* pair of neutral Se and Pd atoms in vacuum, lowest electronic state found, unrestricted calculation: scalar-relativistic r2SCAN expectation value of the S² operator with the atoms 1.4 Å apart 2.01, expectation value of the S² operator with the atoms 1.5 Å apart 2.01, expectation value of the S² operator with the atoms 1.6 Å apart 2.01, expectation value of the S² operator with the atoms 1.8 Å apart 2.01, expectation value of the S² operator with the atoms 2 Å apart 2.01
* amorphous InGaZnO4, In atom (neighbours O at 2.14, 2.16, 2.18, 2.19, 2.23 and 2.27 Å; nearest metal Zn at 3.08 Å; 6.01 Å from the defect) at an O vacancy (charge +1; the missing O was bonded to 2 In, 1 Ga and 1 Zn; nearest metals Zn at 2.2 Å, In at 2.3 Å, In at 2.3 Å, Ga at 2.5 Å and Zn at 3.3 Å): r2SCAN (remark: a learned potential made the glass; the structure isn't a minimum in HSE06; it may ionize in a larger cell; this form is never the stable one in HSE06) local s spin magnetization inside the PAW sphere 0.003 electrons, p contribution to the atom's net spin in its projector augmented-wave (PAW) sphere 0.001 electrons, local d spin magnetization in the PAW sphere 0.000 electrons
* InGaZnO4 (R3m) with La on 25% of the Zn sites (3.1×10²¹ cm⁻³), crystal with Ga and Zn in separate layers, periodic array of neutral dopants, at the undoped r2SCAN lattice, no spin-orbit coupling: TASK on r2SCAN geometries (remark: the same calculation in HSE06 missed its lab check) free-carrier optical mass for light polarised along c (rigid-band host, equal electron concentration) 1.07 m₀, conductivity effective mass perpendicular to c (pristine host, rigid-band model, same electron density) 0.549 m₀
* α-cristobalite SiO₂(101) with 4.9 single Si-OH groups per nm², reaction O-AlMe(OiPr)* + O3 → O-Al(OiPr)(OOOMe)* (oxidant's insertion; following O-H* + AlMe2(OiPr) → O-AlMe(OiPr)* + CH4; the grafted Al is bonded to one O and one OH of the surface), in-plane supercell area 1.63 nm²: HSE06-D3(BJ)//r2SCAN+rVV10 (remark: not checked against measurements) ΔE_ads before reaction (negative if bound) -0.13 eV, overall reaction energy, from the separated reactants to the product -3.38 eV
* gaseous WOF4(AsH3)⁻, doublet, anion of: (arsine)tetrafluorooxotungsten: ωB97X-D3(BJ) W–O interatomic distance 1.692 Å, distance from the tungsten centre to a ligand fluorine atom 1.947 Å, W–As interatomic distance 3.046 Å, smallest arsenic–tungsten–fluorine angle 72 °, largest arsenic–tungsten–fluorine bond angle 77 °, angle subtended at W by As and O 177 °
* Al substituting for Hf at the 180° domain wall on (110) in ferroelectric orthorhombic (Pca2_1) HfO₂, with the tetragonal pattern reversed and the polar layers in register, charge -1, defect at (0, 0, 0) of the non-polar parent's cell, one defect per 73 Å² of wall, wall moving with oxygen crossing the cation plane: r2SCAN on r2SCAN+rVV10 geometries (remark: not checked against measurements; depends on the cell's width) clean-wall barrier for an equal wall area 0.283 eV
* a-HfO₂ (6.7 OH/nm²), reaction O-[C3H9Si]* + Hf(NMe2)4 → O-Hf(NMe2)3* + [C3H9Si]NMe2 (Hf(NMe2)4 = tetrakis(dimethylamido)hafnium) at a full inhibitor layer of chlorotrimethylsilane (bound by SiMe3Cl + H* → SiC3H9* + HCl; 2.5 per nm²), in-plane cell area 1.19 nm²: rev-vdW-DF2//r2SCAN+rVV10 (remark: not checked against measurements; one patch of a glass that a learned potential made; other bonds change too) reaction energy to the adsorbed products, relative to the separated reactants -0.09 eV, reaction energy between isolated reactants and isolated products -0.08 eV
* the reaction RhO(CH2CHCHCH2)* → Rh(CH2CHCHCH2)* + O* on Rh(211): r2SCAN+rVV10//rev-vdW-DF2 (remark: the same calculation in rev-vdW-DF2 missed its lab check; the slab's lower magnetic state isn't used) activation barrier relative to the adsorbed reactant 0.37 eV